crystal, space group, system, method, surface formation energy [J/m2]
orthorhombic PtSiS, Pbca, (001) face, r²SCAN+rVV10, 0.84
monoclinic HfB₄O₈, C2/c, (001) face, r2SCAN, 0.78
orthorhombic AgAsSe, Pnma, (011) face, r²SCAN+rVV10, 0.42
tetragonal InGaAs₂, I4̄2d, (211) face, r2SCAN, 0.77